1. TaNbPt (P4/nmm, No. 129): r²SCAN near-Fermi-level density of states (DOS, window half-width ≈ 0.2 eV) 0.737 states/eV per atom
2. Sc2FeGa4Sn2 (I4/mmm, No. 139), +0.75% biaxial strain parallel to (001): DFT-LDA (remark: doubtful) near-Fermi-level density of states (DOS, window half-width ≈ 0.2 eV) 0.260 states/eV per atom